DFT results

bare Cu(111) surface, ordered monolayer of the carboxylic acid C9H18O2 (R-COOH → RCOO* + ½ H2, R = octyl) by BEEF-vdW on rev-vdW-DF2 geometries (remark: not checked against measurements; a small difference, which magnifies errors) => grafting energy per additional molecule between grafting densities of 3.64 and 4.55 nm⁻² (negative = favourable) -1.1 eV, grafting energy per additional molecule between grafting densities of 4.55 and 5.21 nm⁻² (negative = favourable) 0.1 eV
clean W(110) surface, inhibitor layer of butanal (bound by butanal → C4H7O* + ½ H2), surface cell area 1.48 nm² by rev-vdW-DF2//r2SCAN+rVV10 (remark: r2SCAN+rVV10 missed its lab check on layers' densities and losses) => ΔE_rxn per added molecule, 0 → 0.7 nm⁻² -2.05 eV, ΔE_rxn per added molecule, 0.7 → 1.3 nm⁻² -2.05 eV, ΔE_rxn per added molecule, 1.3 → 2 nm⁻² -2.17 eV, ΔE_rxn per added molecule, 2 → 2.7 nm⁻² -1.84 eV, ΔE_rxn per added molecule, 2.7 → 3.4 nm⁻² -1.48 eV, ΔE_rxn per added molecule, 3.4 → 4 nm⁻² -1.66 eV
amorphous HfO2 with 6.7 OH per nm², inhibitor layer of pentanenitrile (bound by BuCN + H* → C5H10N*), 1.19 nm² cell by ωB97M-V//r2SCAN+rVV10 (remark: r2SCAN+rVV10 missed its lab check on layers' densities and losses; one patch of a glass that a learned potential made; this layer may not form) => ΔE_rxn per added molecule, 0 → 0.8 nm⁻² -1.27 eV, ΔE_rxn per added molecule, 0.8 → 1.7 nm⁻² -1.44 eV, ΔE_rxn per added molecule, 1.7 → 2.5 nm⁻² -1.20 eV, ΔE_rxn per added molecule, 2.5 → 3.3 nm⁻² -1.22 eV, ΔE_rxn per added molecule, 3.3 → 4.2 nm⁻² -0.74 eV
methylated a-SiO2 representing SiOCH, with surface densities of 2.8 nm⁻² for Si-CH3 and 1.4 nm⁻² for OH, inhibitor layer of dichlorodimethylsilane (bound by SiMe2Cl2 + H* → SiC2H6Cl* + HCl), surface cell area 1.45 nm² by ωB97M-V//r2SCAN+rVV10 (remark: r2SCAN+rVV10 missed its lab check on layers' densities and losses; another form might fill its gaps; one patch of a glass that a learned potential made; the slab may have a lower form; this layer may not form) => ΔE_rxn per added molecule, 0 → 0.7 nm⁻² -0.48 eV, ΔE_rxn per added molecule, 0.7 → 1.4 nm⁻² 0.65 eV
clean Mo(110) surface, inhibitor layer of hexafluoroacetylacetone (enol) (bound by Hhfac → C5HO2F6* + ½ H2), surface cell area 1.54 nm² by RPBE//r2SCAN+rVV10 (remark: r2SCAN+rVV10 missed its lab check on layers' densities and losses) => ΔE_rxn per added molecule, 0 → 0.7 nm⁻² -1.78 eV, ΔE_rxn per added molecule, 0.7 → 1.3 nm⁻² -1.64 eV, ΔE_rxn per added molecule, 1.3 → 2 nm⁻² -0.98 eV, ΔE_rxn per added molecule, 2 → 2.6 nm⁻² 0.37 eV, ΔE_rxn per added molecule, 2.6 → 3.3 nm⁻² 5.36 eV
amorphous Al2O3 with 7.2×10¹⁴ OH/cm², inhibitor layer of 1-hexyne (bound by BuCCH + H* → C6H11*), surface cell area 1.11 nm² by optB88-vdW//r2SCAN+rVV10 (remark: r2SCAN+rVV10 missed its lab check on layers' densities and losses; one patch of a glass that a learned potential made; sensitive to the site; the slab has a lower form; this layer may not form) => ΔE_rxn per added molecule, 0 → 0.9 nm⁻² -2.14 eV, ΔE_rxn per added molecule, 0.9 → 1.8 nm⁻² -2.14 eV, ΔE_rxn per added molecule, 1.8 → 2.7 nm⁻² -1.84 eV, ΔE_rxn per added molecule, 2.7 → 3.6 nm⁻² -1.91 eV, ΔE_rxn per added molecule, 3.6 → 4.5 nm⁻² -1.35 eV
clean (100) surface of TiN, inhibitor layer of methanesulfonic acid (bound by MeSO3H → CH3SO3* + ½ H2), surface cell area 1.78 nm² by optB88-vdW//r2SCAN+rVV10 (remark: r2SCAN+rVV10 missed its lab check on layers' densities and losses; its electronic state is in doubt) => ΔE_rxn per added molecule, 5.6 → 6.2 nm⁻² 3.41 eV
uncoated Cu2O(111) substrate, ordered monolayer of the thiol C11H25NS (R-SH → RS* + H*, R = 11-aminoundecyl, H* on a surface anion) by BEEF-vdW on rev-vdW-DF2 geometries (remark: not checked against measurements; a non-stoichiometric surface may be more stable; a small difference, which magnifies errors; at one density or more, the molecules pull a cation off the surface, and may etch it; at one density or more, includes a rearrangement of the surface) => grafting energy per additional molecule between grafting densities of 3.23 and 4.84 nm⁻² (negative = favourable) -2.0 eV
bare Ru(0001) surface, ordered monolayer of the phosphonic acid C6H7O3P (R-PO(OH)2 → RPO3* + H2, R = phenyl) by rev-vdW-DF2 (remark: not checked against measurements; a small difference, which magnifies errors) => grafting energy per additional molecule between grafting densities of 3.17 and 3.97 nm⁻² (negative = favourable) -3.1 eV, grafting energy per additional molecule between grafting densities of 3.97 and 4.54 nm⁻² (negative = favourable) -1.9 eV
β-Si3N4(0001) with surface group densities of 6.0 nm⁻² (OH) and 6.0 nm⁻² (NH), inhibitor layer of butanal (bound by butanal + H* → C4H9O*), surface cell area 1.50 nm² by r2SCAN+rVV10 (remark: this method missed its lab check on layers' densities and losses; the slab has a lower form; this layer may not form) => ΔE_rxn per added molecule, 4 → 4.7 nm⁻² -0.61 eV, ΔE_rxn per added molecule, 4.7 → 5.3 nm⁻² -0.82 eV, ΔE_rxn per added molecule, 5.3 → 6 nm⁻² -0.49 eV, ΔE_rxn per added molecule, 6 → 6.7 nm⁻² 4.03 eV
clean (001) surface of C54-TiSi2, inhibitor layer of acetylacetone (enol) (bound by Hacac → C5H7O2* + H*), surface cell area 1.57 nm² by r2SCAN+rVV10 (remark: this method missed its lab check on layers' densities and losses; the slab has a lower form) => ΔE_rxn per added molecule, 0 → 0.6 nm⁻² -3.00 eV, ΔE_rxn per added molecule, 0.6 → 1.3 nm⁻² -3.02 eV, ΔE_rxn per added molecule, 1.3 → 1.9 nm⁻² -2.67 eV, ΔE_rxn per added molecule, 1.9 → 2.6 nm⁻² -2.81 eV, ΔE_rxn per added molecule, 2.6 → 3.2 nm⁻² 0.05 eV
clean Ir(111) surface, inhibitor layer of aniline (bound by aniline → aniline*), surface cell area 1.59 nm² by optB88-vdW//r2SCAN+rVV10 (remark: r2SCAN+rVV10 missed its lab check on layers' densities and losses) => ΔE_rxn per added molecule, 0 → 0.6 nm⁻² -2.20 eV